Simulation summary

harmonic transition-state theory on r2SCAN+rVV10//rev-vdW-DF2 gives the splitting of Si2H6* into 2 SiH3* on the ruthenium (0001) facet bearing an acetylacetonate (acac) adlayer of 2.5 ligands per nm² (1.59 nm² cell, acac: acetylacetonate) (remark: the same calculation in rev-vdW-DF2 missed its lab check on clean surfaces' barriers; any barrier to entering the layer is left out) a log10 of the probability of reaction per impinging gas molecule at 300 °C, provided the layer does not block it of 0.0.
r2SCAN molecular dynamics gives one impact of a neutral 25 eV He atom on fluorinated monoclinic HfO2(-111) surface with 18.3 F atoms per nm² (normal incidence, impact parameter 1.14 Å to F (1.0 Å above the top) and 1.30 Å to Hf (0.5 Å below the top), slab at 0 K, at the instant of peak force on the projectile) (remark: the total energy wasn't well conserved; one trajectory, not a mean) a projectile's kinetic energy of 4.48 eV.
r2SCAN+rVV10 predicts that a surface Al atom (bonded to 9 Al, and to W of the adsorbate; level with the adsorbate-free surface's top heavy atom) beside intact adsorbed WF6 on clean Al(111) surface (coverage 0.91 × 10¹⁴ cm⁻²) (remark: partly dissociated, with a bond stretched by over 18%; at best metastable, as a reacted form is lower) has a smallest bonded Al–Al distance of 2.73 Å, a max. Al-Al bond distance of 2.91 Å and a r(Al_surf–W_ads) of 2.75 Å.
r²SCAN gives La on the Al site next to a vacancy on the O sublattice in α-Al2O3 in R-3c (total magnetic moment 0 μB for q = 0 and 1 μB for q = -1) (remark: such values missed their lab check) a reorganisation energy λ for q = 0, starting at the q = -1 equilibrium geometry of 1.23 eV, a Huang–Rhys factor on the q = 0 potential energy surface, starting from the q = -1 structure of 25, an effective phonon energy at charge 0, 0/-1 configuration coordinate of 39 meV, a reorganisation energy λ for q = -1, starting at the q = 0 equilibrium geometry of 1.24 eV, a Huang–Rhys factor on the q = -1 potential energy surface, starting from the q = 0 structure of 25 and an effective phonon energy at charge -1, 0/-1 configuration coordinate of 40 meV.